First-principles data

[r2SCAN] monoclinic La6AgGa (C2/m), zinc-on-silver substitution, sublattice concentration 1/4 (remark: doubtful: it relaxed to a cell whose proportions differ from the given one's by over 8%): ΔE_sub = -0.2 eV
[rVV10] orthorhombic GaSF (Pnnm), free-standing 2D crystal, 3-layer: electron effective mass m* = 0.30 m_0
[PBEsol+D3(BJ)] hexagonal MgZnGa (P-6m2): density of states within about 0.2 eV of the Fermi energy = 0.320 states/eV per atom, average band velocity magnitude at E_F = 11.48 10⁵ m/s
[PBEsol] monoclinic CuAg3Ga2Al2Te8 (C2): enthalpy of mixing ΔH_mix from the I-42m end members Cu2GaAlTe4 and Ag2GaAlTe4 = 3.191 meV/atom